Simulation summary

monoclinic Ge6 S1 Se3 Te2 (Cm, monoclinic) was studied in r2SCAN, where its bulk modulus K equals 31 GPa. rhombohedral lanthanum yttrium scandium oxide LaYSc2O6 (R32, rhombohedral) (at p = 8 GPa) was studied in LDA, where its calculated direct band gap equals 3.829 eV. Within PBEsol, trigonal C1 Ga1 Sn1 V1 (P3m1, trigonal) is found to have a net spin moment of 0.00 Bohr magnetons per atom. tetragonal barium calcium niobium oxide BaCaNb2O6 (P4/mmm, tetragonal) (at p = 10 GPa) was studied in r2SCAN, where its cell volume per atom equals 12.6 Å³ per atom.